## zinc-blende gallium(III) arsenide, Fe at an interstitial site (Fe_i), neutral defect with 2 unpaired electrons
DFT (PBEsol) results
isotropic on-site force constant of Fe: 2.8 eV/Å²

## cassiterite (stannic oxide), Fe at an interstitial site (Fe_i), charge state +3, 5 unpaired electrons
hybrid DFT (HSE06) results
on-site force constant of Fe along the softest direction: 6.9 eV/Å²
Fe self-force constant in the principal direction of intermediate stiffness: 15.2 eV/Å²
on-site force constant of Fe along the stiffest direction: 35.7 eV/Å²

## beta-silicon carbide, Fe at an interstitial site (Fe_i), net charge +2 e
DFT (PBEsol) results
isotropic on-site force constant of Fe: 32.5 eV/Å²

## c-boron nitride, Fe substitutional on B (Fe_B), neutral defect with 5 unpaired electrons
DFT (PBEsol) results
isotropic on-site force constant of Fe: 33.2 eV/Å²

## zinc-blende AlAs in F-43m, Fe on Al's site, neutral, 5 unpaired electrons
DFT (PBEsol) results
isotropic on-site force constant of Fe: 9.0 eV/Å²

## indium gallium zinc oxide in R3m, Fe substitutional on Zn (Fe_Zn), ordered structure, charge state +1, 5 unpaired electrons
DFT (PBEsol) results
remark: its small supercell probably lowers the symmetry
on-site force constant of Fe along the softest direction: 16.1 eV/Å²
Fe self-force constant in the principal direction of intermediate stiffness: 17.2 eV/Å²
on-site force constant of Fe along the stiffest direction: 17.2 eV/Å²

## rock-salt magnesia, Fe at an interstitial site (Fe_i), charge state +2, 4 unpaired electrons
DFT (PBEsol) results
on-site force constant of Fe along the softest direction: 10.9 eV/Å²
Fe self-force constant in the principal direction of intermediate stiffness: 23.7 eV/Å²
on-site force constant of Fe along the stiffest direction: 41.0 eV/Å²

## bixbyite In2O3 in Ia-3, Fe on In's site, S6-symmetric In site, neutral, 5 unpaired electrons
hybrid DFT (HSE06) results
on-site force constant of Fe along the softest direction: 8.6 eV/Å²
Fe self-force constant in the principal direction of intermediate stiffness: 13.0 eV/Å²
on-site force constant of Fe along the stiffest direction: 13.0 eV/Å²